First-principles data

| crystal | functional | remark | formation energy w.r.t. CH4(g) + H2(g) [eV] |
|---|---|---|---|
| CHCCHCHCHCC adsorbate on Rh(100) | optB88-vdW//rev-vdW-DF2 | the same calculation in rev-vdW-DF2 missed its lab check | 6.16 |